## LiPdGa2 (Fm-3m)
r²SCAN results
remark: metallic, and in good metals electrons carry most of the heat
electronic thermal conductivity κe at room temperature estimated using the Wiedemann-Franz law: 69 W/m-K
bulk-to-shear modulus ratio: 3.03
longitudinal sound velocity: 4.45 km/s
S-wave velocity VS: 2.13 km/s
average acoustic velocity: 2.39 km/s
Debye temp.: 294 K
minimal lattice thermal conductivity (k_min): 0.82 W/m-K

## CrSnO4 (I-4m2)
r²SCAN+U results
plasma frequency ωp: 0.72 eV
root mean square (RMS) electron velocity on the Fermi surface: 2.08 ×10⁵ m/s
product of electrical resistivity ρ and carrier mean free path λ: 214 ×10⁻¹⁶ Ω m²
minimum unscreened plasma frequency: 0.15 eV
largest principal value of ωp: 0.88 eV
ρλ product along the best axis: 146 ×10⁻¹⁶ Ω m²